First-principles data

According to DFT (LDA), diiron silicide (space group P$\bar{3}$m1) (+1.6% [0001] uniaxial strain) has an E$_{strained}$ − E$_{unstrained}$ of 3.295 meV atom⁻¹ and a σ (uniaxial, tension positive) of 6.205 GPa. At the DFT-PBEsol level, VPtGa (space group Cmcm) (-4.5% uniaxial deformation along [010], cell otherwise fixed) shows a mean NN distance of 2.491 Å, a minimum first-shell distance around Pt of 2.427 Å and a d$_{max}$ from Pt to its first coordination shell of 2.798 Å. At the HSE06+D3 level, H$_4$GeNBr$_3$ (space group R3) shows an onset energy of strong light absorption (abs. coeff. 10/μm) of 3.552 eV, a power reflection coefficient at 589 nm of 11.19 %, an index of refraction n for 589 nm light of 2.005, a 589 nm extinction coefficient of 0.000, an index of refraction n for 193 nm light of 1.909 and a 193 nm extinction coefficient of 0.624. At the DFT-r2SCAN level, Ba$_3$NiO$_4$ (space group R$\bar{3}$c) shows a unit cell dimension a of 7.827 Å, a cell length c of 16.67 Å, a ρ of 6.023 g/cm3, a mean NN distance of 2.276 Å, a minimum first-shell distance around Ba of 2.733 Å and a d$_{max}$ from Ba to its first coordination shell of 2.872 Å. At the RS-DDH level, C$_{22}$H$_{25}$Br$_2$NO$_2$S$_2$Sn (space group P$\bar{1}$) shows a calculated bandgap of 3.50 eV. According to WC, CaIr$_2$In$_2$ (space group I4/mmm) (+3% uniaxial deformation along [001], cell otherwise fixed) has a density of states within about 0.2 eV of the Fermi energy of 0.480 states/eV per atom. At the DFT-PBEsol level, MnFe$_2$Ga (space group P4/mmm) (remark: not the ground state) shows a heat of formation of -0.04 eV atom⁻¹. According to SevenNet-l3i5 (machine-learned potential), MgTiBr$_6$ (space group R$\bar{3}$) has a heat of formation of -1.30 eV atom⁻¹. At the PET-OMat-S (machine-learned potential) level, ScTaCoSi$_2$ (space group C2/m) shows a heat of formation of -0.71 eV atom⁻¹. At the HSE06@PBE level, indium(III) oxide (space group Pbcn) shows a calculated bandgap of 2.40 eV. In experiments on In2O3 (Ia-3), the band gap is 2.6 eV (298 K, indirect). At the GLLB-SC level, Sb2S3 (space group R-3c) (at 0.5 GPa) shows a calculated bandgap of 2.14 eV. In the lab, Sb2S3 (antimonite, Pnma) at ambient pressure shows a band gap of 1.7 eV. According to SevenNet-l3i5 (machine-learned potential), Au$_7$Zn$_2$ (space group P$\bar{3}$1m) has an incompressibility of 117 GPa. According to HSE06+BSE, Sr$_2$LaTaO$_6$ (space group C2/m) (-1% (001) biaxial strain) (remark: doubtful) has an electron–hole binding energy of the lowest direct excitonic state of 0.695 eV, a lowest bright exciton energy of 4.851 eV and a n(589 nm) with excitonic effects of 2.138. At the MACE-MPA-0 (machine-learned potential) level, IrCoZn2 (space group P4/mmm) (remark: doubtful: it relaxed to a cell whose proportions differ from the given one's by over 8%) shows a lowest q = 0 optical phonon frequency ν$_{opt}$ (minus sign if imaginary) of 120.5 cm^-1. At the DFT-PBEsol level, orthorhombic BeHgS₅Zn₃ (space group Imm2) shows a directionally averaged hole effective mass (harmonic mean) of 0.394 mₑ, an isotropic shear modulus μ (Hill approximation) of 31.98 GPa, a modulus of elasticity (Hill average) of 84.37 GPa, a VRH Poisson's ratio of 0.319 and a polycrystalline P-wave velocity of 4.965 km s⁻¹. According to SCAN+rVV10, FeRhPd2 (space group P4/mmm) (spins up-up-down) has a magnetic moment of 0.41 μ_B/atom.